AlN (aluminum nitride), ($\mathrm{Be_{Al}}$–$\mathrm{Ti_{Al}}$) defect complex, charge -1, spin 1/2, about Cs symmetry, nucleus: N with 3 Al at 1.87 Å and 1 Ti at 2.14 Å, 2.14 Å from the atom with the most spin / r²SCAN on HSE06 geometries / ¹⁴N quadrupole coupling constant e²qQ/h 0.25 MHz / integrated spin magnetization in the atom's Voronoi volume 0.030 electrons
GaN (gallium nitride), ($\mathrm{Ca_{Ga}}$–$\mathrm{Li_{i}}$) defect complex, charge +1, spin 1/2, about Cs symmetry, nucleus: N with 4 Ga at 1.92 to 1.95 Å, 2.81 Å from the atom with the most spin, mean of 2 alike / r²SCAN on HSE06 geometries / ¹⁴N quadrupole coupling constant e²qQ/h 0.28 MHz / integrated spin magnetization in the atom's Voronoi volume 0.069 electrons